Computed values

| formula | space group | system | method | change of the net moment by a vacancy [μB] |
|---|---|---|---|---|
| Ir15Ga16 | Cmmm | neutral Ir vacancy | DFT (r2SCAN) | 0.00 |
| CaSc3Rh8Ga4 | Pm-3m | neutral Ga-site vacancy | DFT (r2SCAN) | 0.00 |
| HgCd2O3 | R-3m | neutral O vacancy | DFT (r2SCAN) | 0.00 |
| TiTeO5 | P21/c | neutral O vacancy | DFT (r2SCAN) | 0.00 |
| Gd4Au2O9 | Pbcn | neutral O-site vacancy | DFT (r2SCAN) | 0.00 |
| CrHf2N4 | Pbam | neutral N-site vacancy | DFT (r2SCAN) | 2.97 |
| NiPdSi | Pnma | neutral Ni-site vacancy | DFT (r2SCAN) | 0.00 |